- bare Ir(111), surface Ir atom (bonded to 9 Ir, and to N of the adsorbate; 0.2 Å above the adsorbate-free surface's top heavy atom; one of 2 alike) beside intact adsorbed Hf(NMe2)4, coverage 0.98 per nm²: r2SCAN on r2SCAN+rVV10 geometries Bader atomic charge q(Ir) in the electronic ground state 0.13 e, Bader charge on Ir in the core-hole state, including the charge of the hole -0.03 e